Simulation summary

Within PBEsol, the band of the O-H stretch of weakly hydrogen-bonded OH bonded to Si (one mode per cell) at the reacting site after the step O-H* + Mo(NMe2)4 → O-Mo(NMe2)3* + HNMe2 on hydroxylated α-cristobalite SiO₂(101) (single silanols, 4.9 OH/nm²) (1.6 nm² cell) (remark: not checked against measurements; the product may have lower forms; rough, from few k-points) is found to have an IIR per cell (in-plane, x + y) of 480 km/mol.